Calculated properties

crystal; system; theory; remark; RA_doped − RA_clean [fΩ m²]; RA product [fΩ m²]; average reflection probability R [%]; Landauer conductance divided by cross-sectional area [×10¹⁵ S/m²]
N solute at the bcc W Σ7 (321)[-111] STGB; interstitial, 5.32 solute atoms per nm²; LAK + Landauer transport; "the same calculation in r2SCAN missed its lab check on pure metals' clean boundaries; may not be converged"; 0.38; 1.76; 56.1; 0.3189
W-decorated Σ17 [001](530) symmetric tilt GB of bcc-Mo; substituting for Mo, 1.15 solute atoms per nm²; PBEsol + Landauer transport; "the same calculation in r2SCAN missed its lab check on pure metals' clean boundaries; the solute hardly binds there; the solute's site lies off the boundary plane; may not be converged"; 0.007; 0.819; 50.3; 0.6146